Computed values

NaV2H6 (No. 123) by r2SCAN -> ΔE_f -0.07 eV atom⁻¹
PON (Cc) by r2SCAN -> net magnetic moment μ 0.00 μB/atom
pyrochlore Tl2Mn2O7 by r2SCAN+U -> D_calc 8.58 g/cm³, decomposition energy (negative if stable) -29 meV/atom
BPO4 (No. 9) by PBE -> ΔE_f -2.27 eV atom⁻¹